First-principles data

r2SCAN-D4//ωB97X-D3(BJ) predicts that the gas-phase dissociative electron attachment e⁻ + YEt2(NH2) → YEt2⁻ (rearranged) + NH2 (remark: not checked against measurements) has a thermochemical threshold energy at 0 K of 3.49 eV. PBEsol on r2SCAN geometries gives vacancy-mediated migration of vanadium in zirconium disilicide (ZrSi$_2$) [No. 63] (on Zr's site, paired with a vacancy of Zr, axes c < a < b, rich limits set by the pure elements or spontaneous vacancies, ignoring other compounds) (remark: the same calculation in r2SCAN missed its lab check; an upper bound; diffusion in real samples may be far faster) an activation energy of diffusion with equilibrium vacancies (Zr-rich) of 8.07 eV and an activation energy of diffusion with equilibrium vacancies (Si-rich) of 5.79 eV. rev-vdW-DF2//r2SCAN+rVV10 gives EtOH adsorbed on bare amorphous HfO2 (coverage 0.84 per nm², reacted: split into C2H5O (on Hf) and H (on O), 1 O-H bond opened) (remark: not checked against measurements; one small patch, and a learned potential made the glass; other products may be lower) a reactive adsorption energy from the gas (negative if exothermic) of -1.87 eV. HSE06 ΔSCF on r2SCAN+rVV10 geometries gives a surface C atom (bonded to 3 C, and to B of the adsorbate; 0.1 Å above the adsorbate-free surface's top heavy atom) beside reacted BCl3 (split into BCl2 (on C) and Cl (on C)) on hydrogen-free diamond(100) (2×1) symmetric-dimer surface (coverage 0.99 per nm²) (remark: its lab check passed, but had no case like this; other products may be lower) a core-level C 1s binding energy (from the vacuum level of the adsorbate-free surface, calibrated to one measured line) of 290.63 eV and a core-level C 1s binding-energy shift (relative to the substrate's own line) of -0.37 eV. LAK on r2SCAN geometries predicts that a Zn atom (bonded to 4 O; 3.98 Å from the defect) at an O vacancy with one H 3.5 Å away (charge -1; as H on metal; the missing O was bonded to 1 In and 3 Zn; the metals nearest to the vacant site are In at 1.6 Å, Zn at 1.9 Å, Zn at 2.6 Å, Zn at 2.6 Å and Zn at 3.0 Å) in a-In-Zn-O (cation ratio In:Zn = 1:5) (remark: such values missed their lab check; a learned potential made the glass; metals trap two of the electrons, and in HSE06 such forms are almost never as stable as charge +1; includes a lasting rearrangement of the glass) has a quadrupole coupling C_Q of ⁶⁷Zn of 45.7 MHz. rev-vdW-DF2 predicts that a bilayer of GaSe-type GaInS2 (S-Ga-In-S from the bottom) on PtSe2 midway between AbC AccA and AbC BaaB stacking (sites lettered from the bottom, anions in capitals, strained to a common lattice) (remark: not checked against measurements) has an electrostatic potential step (vacuum above minus below) of -256.9 mV. ωB97M-V/SMD//B3LYP-D4 gives the wet chemical oxidation of the Al-N bond in AlN (cluster model Al(OH)$_2$(H$_2$O)-NH$_2$) by aqueous H$_2$O$_2$ (3 further explicit waters, etchant at 1 mol/L, multistep oxidation) (remark: this method missed its lab check; probably too high, as this functional overestimates saddles with a long O-O bond; the metal has fewer neighbors than in many solids, so may react far more easily than its film; the metal may hold too few waters; ωB97M-V's barriers on metals are below measured ones) a gas-phase electronic part of the Gibbs energy barrier at 25 °C of -23.7 kJ/mol, a continuum solvation part of the Gibbs energy barrier at 25 °C of 121.2 kJ/mol, a zero-point part of the Gibbs energy barrier at 25 °C of 0.9 kJ/mol, a thermal enthalpy part of the Gibbs energy barrier at 25 °C of -1.7 kJ/mol and an entropic (-TΔS) part of the Gibbs energy barrier at 25 °C of 53.9 kJ/mol. r2SCAN-D4/SMD//B3LYP-D4 predicts that the aqueous reaction ZrF$_3$-OSi(OH)$_3$ + HCl (Zr–O cleavage, Zr silicate cluster model) (3 further explicit waters, etchant at 1 mol/L, its parts already together, a path on which the metal first binds the new group) (remark: this method missed its lab check; in ωB97M-V/SMD it lies below a neighboring minimum, so is no barrier from that side; includes the metal's uptake of water; the metal may hold too few waters; forms with a further bridge, which can be much lower, were left out) has a Gibbs energy of the second transition state relative to the separated reactants (H transfer, 25 °C) of -62.8 kJ/mol. r²SCAN predicts that the sodium-sodium pair (Na$_{\mathrm{Zn}}$–Na$_{\mathrm{Zn}}$) in sphalerite (zinc sulphide) (charge 0, atom: Na with 4 S at 2.60 to 2.73 Å, part of the defect) has a Bader charge of Na (ground state) of 0.84 e. transition-state theory with Eckart tunneling on r2SCAN-D4//ωB97X-D3(BJ) predicts that the vapor-phase conversion of RhCl3 into Rh(NH2)2Cl3 via N2H4 oxidative addition (remark: the same calculation in ωB97M-V missed its lab check on rates; a ground state's spin is unsure; spin-contaminated; may be far slower at low pressure; the pair may be trapped as a complex) has a log10 of the rate constant in cm³ molecule⁻¹ s⁻¹ (100 °C, high-pressure limit) of -9.4, a log10 of the rate constant in cm³ molecule⁻¹ s⁻¹ (200 °C, high-pressure limit) of -9.4, a log10 of the rate constant in cm³ molecule⁻¹ s⁻¹ (300 °C, high-pressure limit) of -9.7 and a log10 of the rate constant in cm³ molecule⁻¹ s⁻¹ (400 °C, high-pressure limit) of -10.1. r2SCAN+rVV10 predicts that the etch step (*O)3Si(CH3) + HF(g) + HF(g) → (*O)3SiF + CH4(g) + HF(g) (HF replacing CH3, with a second HF as the proton's relay) on α-cristobalite SiO$_2$(101) with 4.9 Si-CH$_3$ per nm² (1.63 nm² cell) has a lower bound on the transition state's imaginary frequency of 1045 cm-1. RPBE on r2SCAN+rVV10 geometries predicts that a shorted capacitor of tetragonal (P4mm) KNbO3 (001) between V(001) electrodes (17 cation planes thick, ending in KO, bcc V strained to fit the film, started as one domain, polarity named as it started) (remark: the same calculation in HSE06 missed its lab check; the electrode is strained by up to 5.8%; the film split into two opposed domains, so its polarization and field are only means; sensitive to the k-mesh; carriers spilled into the film in r2SCAN+rVV10, so barriers and fields reflect a pinned band edge, not the interface; rough, as the potential in the film isn't linear) has an electron barrier (interface that the polarization points away from) of -0.47 eV, an electron barrier (interface that the polarization points toward) of -0.48 eV, a hole barrier (interface that the polarization points away from) of 2.08 eV and a hole barrier (interface that the polarization points toward) of 2.09 eV.